DFT results

compound & space group & functional & remark & formation energy from the elements [eV per atom] & measured \\
\hline
niobium trialuminide & P6$_{3}$/mmc, no. 194 & r2SCAN & - & -0.28 & NbAl3 (I4/mmm): formation enthalpy = -28.4 kcal/mol (298 K) \\
CrCuSe$_{4}$ (chromium copper selenide) & P2/m, no. 10 & PBEsol & - & -0.25 & - \\
Au$_{2}$Rb$_{2}$S$_{3}$Se & Amm2, no. 38 & PBEsol & - & -0.60 & - \\
CuCd2GaTe4 & I-4 & PBEsol & - & -0.30 & - \\
Ba$_{5}$Ca$_{3}$Cd$_{2}$ intermetallic & P1, no. 1 & WC & doubtful: it includes the strain energy of another functional's geometry & -0.10 & - \\
MgO$_{6}$S$_{2}$Zn$_{7}$ & P3m1, no. 156 & PBEsol & - & -1.40 & - \\
AsK$_{4}$Na$_{2}$P & P$\bar{6}$m2, no. 187 & r2SCAN & - & -0.46 & - \\
AsBi$_{3}$Ga$_{2}$In$_{2}$ & Pmm2, no. 25 & N12 & - & 0.05 & - \\
Cd2HgMnS4 & R3m & HSE06 & not the ground state; doubtful: it includes the strain energy of another functional's geometry & -0.73 & - \\
WRhCu$_{4}$ intermetallic & F$\bar{4}$3m, no. 216 & r2SCAN & - & 0.14 & - \\
Li5InF8 & I-4m2 & PBEsol & - & -2.80 & - \\
CaCd$_{2}$Zn$_{2}$Se$_{5}$ (calcium cadmium zinc selenide) & R3m, no. 160 & PBEsol & - & -0.79 & - \\
Sc3Au & Pm-3n & OFR2 & doubtful: it includes the strain energy of another functional's geometry & -0.34 & - \\
CHf$_{3}$N$_{3}$V & I4mm, no. 107 & LDA & not the ground state; doubtful: it includes the strain energy of another functional's geometry & -1.67 & - \\
ScYInGa intermetallic & P4mm, no. 99 & vdW-DF3-opt2 & - & -0.55 & - \\
Hg$_{2}$Mg$_{2}$S$_{3}$Se & Pmm2, no. 25 & HSE06 & - & -0.89 & - \\
V3Al & P4/mmm & HSE06 & - & -0.23 & - \\
CsTe & Pbam & r2SCAN & - & -1.09 & - \\
Cu$_{2}$In$_{2}$O$_{3}$S & Cm, no. 8 & LDA & - & -1.03 & - \\
WMn$_{2}$Si (tungsten manganese silicide) & Fm$\bar{3}$m, no. 225 & RPA@r2SCAN & - & -0.22 & - \\
Y$_{3}$Cd$_{2}$Ag intermetallic & P4/mmm, no. 123 & LDA & - & -0.39 & - \\
ZrVCu intermetallic & Imma, no. 74 & optB88-vdW & doubtful: it includes the strain energy of another functional's geometry & -0.01 & - \\
AlCdSbSe & R3m, no. 160 & PBEsol & - & -0.37 & - \\
NaLi$_{2}$F$_{3}$ (sodium lithium fluoride) & I4/mmm, no. 139 & r2SCAN & - & -2.98 & - \\